[GFN1-xTB (tight binding)] Nb2Se8TaW [Imm2, No. 44] (remark: doubtful: the cell's symmetry or starting geometry may have kept it from a lower structure): density of states within about 0.4 eV of the Fermi level = 0.769 states/eV per atom
[PBEsol+DMFT] Co2AsTe2 [P63/mmc]: largest lasting moment of a d shell in the paramagnet = 0.086 μB, largest instantaneous moment of a d shell = 1.358 μB, mass enhancement of the quasiparticles = 1.243
[r²SCAN] La2PdRh2 [P4/mbm, No. 127]: lattice constant a = 7.448 Å, lattice constant c = 3.919 Å, density = 9.012 g/cm³, mean distance to the nearest neighbour = 2.807 Å, shortest distance between two atoms = 2.782 Å
[PBEsol+DMFT] CaLaCo4P4 [P4/mmm], neutral La-on-Co antisite, 40-atom cell: largest lasting moment of a d shell in the paramagnet = 0.365 μB, largest instantaneous moment of a d shell = 1.407 μB
[PBE0] Ba2CoO7Si2 [C2/c, No. 15], neutral barium vacancy, 24-site supercell: theoretical widest gap near the Fermi level = 3.617 eV, theoretical gap between filled and empty levels = 3.617 eV, net spin moment of the cell = 8 μB, largest spin moment on one atom = 3.082 μB
[DFT-LDA] Ag14GaGe [Amm2, No. 38], neutral oxygen in an interstitial position, 32-site supercell: density of states within about 0.4 eV of the Fermi level = 0.274 states/eV per atom
[vdW-DF3-opt1] Cu2NiZn3(101) [P4/mmm, No. 123], 10.4 Å thick layer: density of states within about 0.2 eV of the Fermi level = 0.361 states/eV per atom
[HSE] Be2PN3 [Cmc21], Se substituting for N (next to 3 Be and 1 P), 1 in 18: lattice constant a = 8.552 Å, lattice constant b = 4.948 Å, lattice constant c = 4.653 Å, mean distance from the doped site to its 4 nearest neighbours = 2.099 Å, change in volume per atom = 5.892 %
[HSE] BaO6Ta4 [P4/mmm, No. 123], zirconium dopant on a barium site, site fraction 1/4 (remark: doubtful: a missing or small moment may come from starting with too little spin, or none): density of states within about 0.4 eV of the Fermi level = 0.199 states/eV per atom
[HSE] orthorhombic LaO3Y: theoretical band gap = 6.37 eV
[DFT-LDA] LiRhS2(10-10) [P-3m1, No. 164], 12.4 Å thick layer: theoretical smallest direct gap = 0.291 eV
[GGA-PBEsol] AuBi2Cs3K2 [C2/m, No. 12]: volume = 41.6 Å³ per atom
[r²SCAN] Pt2PuSi2(100) [P4/nmm, No. 129], 4.2 Å thick layer (remark: not the ground state): density of states within about 0.2 eV of the Fermi level = 0.974 states/eV per atom, spin polarisation near the Fermi level = 34.06 %, largest spin moment on one atom = 5.215 μB
[BEEF-vdW] Au3Cu2(110) [I4/mmm, No. 139], 4.0 Å thick layer (remark: doubtful: it includes the strain energy of another functional's geometry): surface energy = 0.96 J/m² [measured: Cu0.4Au0.6 (alloy): mean surface energy 0.91 J/m² (1123 K)]
[HSE] Hf3Mg5(110) [P4/mmm, No. 123], 8.8 Å thick layer: theoretical band gap = 0.00 eV
[GGA-PBEsol] LaPtSb [P63mc, No. 186], neutral antimony vacancy, 24-site supercell: mean outward shift of the defect site's first shell of neighbours = 0.024 Å, largest shift of a host atom = 0.133 Å